Computed values

When a triclinic BaLaNb2O3N3(1-10) slab (P1) is calculated with r²SCAN, the surface energy σ is 1.33 J/m^2.
When cubic ZnCoAl4O8 (F-43m) is calculated with r2SCAN+U, the mass per unit volume is 4.51 g/cm³ and the energy above the lowest-energy combination of other phases is 1 meV per atom.
When tetragonal Nb2VO3 (P4/mmm) is calculated with r2SCAN+U, the bulk modulus K is 237 GPa.
We ran r²SCAN on orthorhombic CaMnGe (Pnma) and found that its bulk modulus K is 59 GPa.
We ran Boltzmann equation in r2SCAN+rVV10 on α-manganese monotelluride and found that its Wigner coherence term as a fraction of the total lattice thermal conductivity at 300 K (r2SCAN, Boltzmann transport) is 8.00 % and its average phonon linewidth-to-frequency ratio at 300 K from the Boltzmann transport equation with r2SCAN is 4.10 %.
We ran anisotropic Eliashberg theory in r2SCAN on tetragonal Ti2V7Ag3Cd4 (P4/mmm) (spin-orbit: if heavy) and found that its superconducting transition temperature from anisotropic Eliashberg theory in r2SCAN, including any correction for spin-orbit coupling is 25.0 K.
When tetragonal Mo5GeB2 (I4/mcm) is calculated with isotropic Eliashberg theory in r2SCAN, the superconducting transition temperature from isotropic Eliashberg theory is 8.4 K.
When rhombohedral NiMnO3 (R3c) is calculated with r2SCAN+U (remark: without scattering by spins), the lattice thermal conductivity along the a axis at 300 K from the Boltzmann transport equation with r2SCAN+U is 25.99 W/mK, the lattice thermal conductivity along the b axis at 300 K (BTE, r2SCAN+U) is 25.99 W/mK, the phonon thermal conductivity in the c direction at 300 K from the BTE with r2SCAN+U force constants is 28.25 W/mK, the largest eigenvalue of κ_lat (r2SCAN+U, phonon BTE, T = 300 K) is 28.25 W/mK and the average lattice thermal conductivity of the isotopically pure crystal at 300 K (BTE, r2SCAN+U) is 27.23 W/mK.
We ran r²SCAN on tetragonal KDyF4 (P4/mmm) and found that its ΔHf is -4.03 eV/atom.
When monoclinic SnSi2O6 (C2/c) is calculated with r2SCAN, of the electrons alone, at long wavelengths, the birefringence δ is 0.011 and the n is 1.703.
We ran HSE06 on Sr3V2O8 (R-3m) and found that its calculated band gap is 5.40 eV. As measured, Sr3V2O8 (R-3m) has an optical gap of 3.85 eV (rhombohedral, fundamental absorption boundary, optical absorption).
When the (0001) surface of AlNbO3 (P-6m2) is calculated with r²SCAN (remark: may be polar), the surface energy σ is 1.79 J/m^2.
We ran AMSET without the carriers' screening of phonons (r2SCAN's bands fitted to HSE06's, with spin-orbit coupling) on tetragonal AuInGeTe4 (I-4) (temperature: 900, bands: hse06, carriers: electrons, doping: 19) and found that its polar optical phonon scattering rate of electrons in the pure crystal at 900 K is 57.4 per ps and its S (AMSET, ne = 10¹⁹ cm⁻³, T = 900 K) is -340 uV/K.
When spinel CoRh2S4 is calculated with r2SCAN+rVV10, the net magnetization is 0.00 μB per atom.
When orthorhombic Ag3SnGe3SiP6 (Fmm2) is calculated with r2SCAN+rVV10, the mass per unit volume is 5.22 g/cm³, the energy above the lowest-energy combination of other phases is 0 meV per atom and the cohesive energy per atom is 3.76 eV/atom.
When a fluorite-type radium difluoride(331) slab is calculated with r²SCAN, the surface energy σ is 0.41 J/m^2.